Computed values

## Ti5Si3 (P63/mcm), H trapped at a vacancy of Si, H next to 3 Ti
r2SCAN+rVV10 on rescaled r2SCAN geometries results
remark: not checked against measurements
Eb of interstitial H to the vacancy (no ZPE, Eb > 0 for attraction): 0.40 eV
vacancy trap binding energy for the hydrogen interstitial (attraction positive, r2SCAN ZPVE included): 0.34 eV